crystal & symmetry & system & functional & remark & result \\
\hline
reaction Al(Me-amd)(C2H5)* → Al(Me-amd)* + C2H5* on Al-terminated RuAl(100) & - & Me-amd: N,N'-dimethylacetamidinate & optB88-vdW//rev-vdW-DF2 & this method puts whole depositions too far uphill & reaction energy (each species adsorbed separately) 0.27 eV \\
β-Si$_{3}$N$_{4}$(0001) termination carrying 6.0 NH$_{2}$ + 6.0 NH per nm² & - & O atom (bonded to C and Hf; accepting an H bond from N; one of 4 alike) of intact adsorbed Hf(OMe)4, at a coverage of 0.67/nm² & HSE06 ΔSCF on r2SCAN+rVV10 geometries & its lab check passed, but had no case like this & core-level O 1s binding energy (from the vacuum level of the adsorbate-free surface, calibrated to one measured line) 535.20 eV \\
amorphous TiO2 with 4.1 OH per nm² & - & reaction O-H* + Ru(EtCp)(dmpd) → O-Ru(EtCp)* + Hdmpd (Ru(EtCp)(dmpd) = (2,4-dimethylpentadienyl)(ethylcyclopentadienyl)ruthenium), 1.46 nm² cell, gas at 10 Pa & transition-state theory on optB88-vdW//r2SCAN+rVV10 & r2SCAN+rVV10 missed its lab check on sticking probabilities; a lower path may exist; one patch of a glass that a learned potential made & Arrhenius activation energy of the reaction from the adsorbed state (250 °C) 0.75 eV; log10 of the rate constant of the reaction from the adsorbed state in s⁻¹ (250 °C) 4.5; log10 of the reverse rate constant in s⁻¹ (250 °C) 6.9; log10 of the forward rate per site in s⁻¹, ignoring the reverse reaction (250 °C) 4.0 \\
gas-phase dissociative ionization e⁻ + GaMeCl → GaCl⁺ + CH3 + 2 e⁻ & - & - & B2GP-PLYP-D3(BJ)//ωB97X-D3(BJ) & not checked against measurements & thermochemical threshold energy at 0 K 10.66 eV \\
platinum telluride (PtTe) & R-3m, #166 & - & r2SCAN + Boltzmann transport with electron-phonon scattering & this method missed its lab check on Hall coefficients for a constant mean free path; without dispersion, so weakly bound layers or chains may lie too far apart & ordinary weak-field Hall coefficient at 295 K (negative if electron-like) (field along a) 1.96 ×10⁻¹⁰ m³/C; ordinary weak-field Hall coefficient at 295 K (negative if electron-like) (field along c) 2.46 ×10⁻¹⁰ m³/C; ordinary weak-field Hall coefficient at 295 K (negative if electron-like) (averaged over directions) 2.13 ×10⁻¹⁰ m³/C; phonon-limited Hall mobility at 295 K (from the means over directions) 16 cm²/(V s) \\
GaCl3 adsorbed on bare cubic TaN(100), distorted & - & coverage 0.65 per nm², intact & rev-vdW-DF2 & partly dissociated, with a bond stretched by over 18%; the thin slab distorts; the surface is metastable, as it has a lower form; at best metastable, as a reacted form is lower in r2SCAN+rVV10 & shortest bond from adsorbate Cl to surface Ta 2.48 Å \\
α-alumina & - & C–O defect pair (C$_{\mathrm{Al}}$–O$_{\mathrm{i}}$), charge +1, atom: Al with 5 O at 1.81 to 1.94 Å, 3.8 Å from the defect & r2SCAN ΔSCF & such values missed their lab check, which had only other elements & core-level Al 2p binding-energy shift (relative to the perfect crystal) 0.80 eV; initial-state part of the Al 2p shift (relative to the perfect crystal) 0.81 eV; final-state (screening) part of the Al 2p shift (relative to the perfect crystal) -0.01 eV \\
the 180° domain wall on (110) in polar orthorhombic (Pca21) ZrO2 & - & with the tetragonal pattern kept and the polar layers in register & r2SCAN+rVV10 & not checked against measurements & wall energy 285.9 mJ/m²; barrier for the whole wall to move one step (with oxygen crossing the cation plane) 687.0 mJ/m²; change in polarization across the wall (with oxygen crossing the cation plane) 132.8 μC/cm²; expansion across the wall 2 pm \\
elementary step SiClI* → SiCl* + I* on the Si-terminated (011) surface of MnP-type RhSi (axes b < a < c) & - & - & harmonic transition-state theory on optB88-vdW//rev-vdW-DF2 & the same calculation in rev-vdW-DF2 missed its lab check on barriers & log10 of the forward rate constant in s⁻¹ (200 °C) 9.1; log10 of the forward rate constant in s⁻¹ (300 °C) 9.7; log10 of the forward rate constant in s⁻¹ (400 °C) 10.2; log10 of the backward rate constant in s⁻¹ (300 °C, per site at unit coverages) 9.8 \\
one Cu atom on free-standing monolayer 1H-MoS$_{2}$ with one S vacancy in the top face, under 2% biaxial tensile strain & - & - & HSE06+rVV10 on r2SCAN+rVV10 geometries & not checked against measurements & barrier to pass through the sheet from where it lands (from above) 3.68 eV; barrier to pass through the sheet from where it lands (from below) 2.78 eV \\
splitting of a free WSF$_{4}$ molecule into neutral WSF$_{3}$ and F fragments & - & - & PBE0-D3(BJ)//ωB97X-D3(BJ) & not checked against measurements & bond dissociation energy at 0 K 5.30 eV \\
electron-attachment-induced fragmentation of vapor-phase MoH$_{2}$F$_{2}$ into MoH$_{2}$F⁻ and neutral F & - & - & ωB97M-V//ωB97X-D3(BJ) & not checked against measurements; a ground state's spin is unsure & thermochemical threshold energy at 0 K 3.95 eV \\